{"formula": "amorphous SiO2 film surface with an areal OH density of 4.1/nm²", "case": "reaction OH* + pyrrole → NC4H4* + H2O, supercell area 1.45 nm², p_gas = 10 Pa", "xc": "transition-state theory on optB88-vdW//r2SCAN+rVV10", "remark": "r2SCAN+rVV10 missed its lab check on sticking probabilities; an approximate top, which may be no true saddle; one patch of a glass that a learned potential made; the adsorbed and transition states count from slightly different forms of the surface; the slab has a lower form", "Arrhenius activation energy for reaction from the adsorbed state (250 °C) [eV]": 1.61, "common logarithm of the forward reaction rate coefficient (per second, from the adsorbed state) at 250 °C": -3.9}
{"formula": "clean surface of InGaZnO4 in the amorphous phase", "case": "Si atom (in C2H8NSi; bonded to 2 H and N, and to O of the surface) of reacted SiH3(NMe2) (split into C2H8NSi (on O and Zn) and H (on Ga)), coverage = 0.86/nm2", "xc": "r2SCAN ΔSCF on r2SCAN+rVV10 geometries", "remark": "not checked against measurements; one small patch, and a learned potential made the glass; other products may be lower", "core-level Si 2p3/2 binding-energy shift (relative to Si bonded to 3 H and N in gaseous SiH3(NMe2)) [eV]": 0.80, "initial-state part of the Si 2p3/2 shift (relative to Si bonded to 3 H and N in gaseous SiH3(NMe2)) [eV]": 1.87, "final-state (screening) part of the Si 2p3/2 shift (relative to Si bonded to 3 H and N in gaseous SiH3(NMe2)) [eV]": -1.07}